Computed values

## HgGe2Bi2 [No. 139]
r²SCAN+rVV10 results
magnetization M: 0.00 Bohr magnetons per atom

## CaPbTi2O6 [No. 38]
DFT (PBEsol) results
magnetization M: 0.00 Bohr magnetons per atom

## InSb3S6 [No. 11]
r²SCAN+rVV10 results
magnetization M: 0.00 Bohr magnetons per atom

## MgHf3N4 [No. 139]
DFT (r2SCAN) results
magnetization M: 0.00 Bohr magnetons per atom

## perovskite LaPdO3
r²SCAN+rVV10 results
magnetization M: 0.00 Bohr magnetons per atom

## KCuTe2 [P21/c]
DFT (r2SCAN) results
magnetization M: 0.00 Bohr magnetons per atom

## Ni2GaAl2 [No. 164]
DFT (PBEsol) results
magnetization M: 0.00 Bohr magnetons per atom

## Ti2Nb8Mo [C2/m]
DFT (r2SCAN) results
magnetization M: 0.00 Bohr magnetons per atom

## CaFe2O4-type CaCo2O4
r²SCAN+rVV10 results
magnetization M: 0.00 Bohr magnetons per atom

## Cu2HgSiS4 [No. 31]
r²SCAN+rVV10 results
magnetization M: 0.00 Bohr magnetons per atom

## CaFe2O4-type strontium indate
r²SCANh results
magnetization M: 0.00 Bohr magnetons per atom

## CuMg2AlSe4 [No. 31]
r²SCAN+rVV10 results
magnetization M: 0.00 Bohr magnetons per atom

## Ba2InOsO6 [No. 225]
DFT (r2SCAN) results
magnetization M: 0.00 Bohr magnetons per atom

## Sc4SbTe3 [No. 139]
r²SCAN+rVV10 results
magnetization M: 0.00 Bohr magnetons per atom

## thortveitite-type indium germanate
r²SCAN+rVV10 results
magnetization M: 0.00 Bohr magnetons per atom

## ZrVC2 [No. 166]
DFT (r2SCAN) results
magnetization M: 0.00 Bohr magnetons per atom

## Tl2Sb3Te6 [No. 12]
r²SCAN+rVV10 results
magnetization M: 0.00 Bohr magnetons per atom

## Ta2Cr3Al [No. 166]
DFT (r2SCAN) results
magnetization M: 0.00 Bohr magnetons per atom

## PbSb2O6-type strontium metaantimonate
DFT (r2SCAN) results
magnetization M: 0.00 Bohr magnetons per atom

## thiospinel ZnCo2S4
r²SCAN+rVV10 results
magnetization M: 0.00 Bohr magnetons per atom

## Pb2Sb2Te4S [No. 164]
HSE06+D3 results
magnetization M: 0.00 Bohr magnetons per atom

## RbPbIO6 [No. 182]
hybrid DFT (HSE06) results
magnetization M: 0.00 Bohr magnetons per atom

## AuSiP [No. 160]
rev-vdW-DF2 results
magnetization M: 0.00 Bohr magnetons per atom

## SbTeSe4 [No. 10]
rev-vdW-DF2 results
magnetization M: 0.00 Bohr magnetons per atom